With r2SCAN, we obtain for an interstitial hydrogen atom (H(i)) in BaFe3As3 (P2_1/m) a binding energy of an extra hydrogen atom to the host lattice of -0.37 eV, a relaxation volume Ω_rel of an interstitial hydrogen atom of 1.1 Å3, a ΔM_tot of the cell on adding one H atom of -0.14 μB and a net moment loss −ΔM on addition of one H atom of 0.14 μB. Calculations on an interstitial hydrogen atom (H(i)) in Tb2MgPd2 (P4/mbm) with BEEF-vdW (remark: 4f moments left out) yield a binding energy of an extra hydrogen atom to the host lattice of 0.37 eV, a relaxation volume Ω_rel of an interstitial hydrogen atom of -1.1 Å3 and a ΔM_tot of the cell on adding one H atom of 0.00 μB. With r2SCAN, we obtain for interstitial H in D03 Ta3W (Fm-3m) a binding energy of an extra hydrogen atom to the host lattice of 0.31 eV, a relaxation volume Ω_rel of an interstitial hydrogen atom of 2.8 Å3 and a ΔM_tot of the cell on adding one H atom of 0.00 μB. Calculations on an interstitial hydrogen atom (H(i)) in Pd7TlGe2 (I4/mmm) with r2SCAN yield a binding energy of an extra hydrogen atom to the host lattice of -0.47 eV, a relaxation volume Ω_rel of an interstitial hydrogen atom of 2.6 Å3 and a ΔM_tot of the cell on adding one H atom of 0.00 μB. Calculations on an interstitial hydrogen atom (H(i)) in Sr2Pt4Si2As (I-4m2) with r2SCAN yield a binding energy of an extra hydrogen atom to the host lattice of -0.30 eV and a relaxation volume Ω_rel of an interstitial hydrogen atom of 14.3 Å3. Calculations on an interstitial hydrogen atom (H(i)) in Ra2Mg16In (R3m) with r2SCAN yield a binding energy of an extra hydrogen atom to the host lattice of 0.24 eV, a relaxation volume Ω_rel of an interstitial hydrogen atom of -0.2 Å3 and a ΔM_tot of the cell on adding one H atom of 0.00 μB. With r2SCAN, we obtain for an interstitial hydrogen atom (H(i)) in Co6AlGe (P4/mmm) a binding energy of an extra hydrogen atom to the host lattice of -0.79 eV, a relaxation volume Ω_rel of an interstitial hydrogen atom of 3.0 Å3 and a ΔM_tot of the cell on adding one H atom of -0.18 μB. Calculations on interstitial H in Hf2CoP (P21/m) with r2SCAN (remark: in a cell of 16 atoms) yield a binding energy of an extra hydrogen atom to the host lattice of 0.63 eV and a relaxation volume Ω_rel of an interstitial hydrogen atom of 1.6 Å3. Calculations on an interstitial hydrogen atom (H(i)) in YMgCu10 (R3m) with r2SCAN yield a binding energy of an extra hydrogen atom to the host lattice of 0.01 eV, a relaxation volume Ω_rel of an interstitial hydrogen atom of 2.7 Å3 and a ΔM_tot of the cell on adding one H atom of 0.00 μB. With r2SCAN, we obtain for interstitial H in NiIr2 (Immm) a binding energy of an extra hydrogen atom to the host lattice of -0.65 eV, a relaxation volume Ω_rel of an interstitial hydrogen atom of 2.9 Å3 and a ΔM_tot of the cell on adding one H atom of 0.00 μB. With r2SCAN, we obtain for an interstitial hydrogen atom (H(i)) in La2Sn3 (P-1) a binding energy of an extra hydrogen atom to the host lattice of 0.06 eV, a relaxation volume Ω_rel of an interstitial hydrogen atom of 3.3 Å3 and a ΔM_tot of the cell on adding one H atom of 0.00 μB. With r2SCAN, we obtain for an interstitial hydrogen atom (H(i)) in Ta4AlC3 MAX phase a binding energy of an extra hydrogen atom to the host lattice of -0.64 eV, a relaxation volume Ω_rel of an interstitial hydrogen atom of 0.9 Å3 and a ΔM_tot of the cell on adding one H atom of 0.00 μB.